When As10Te3 (#166) is calculated with rev-vdW-DF2, the density of states within about 0.4 eV of the Fermi level is 0.185 states/eV per atom.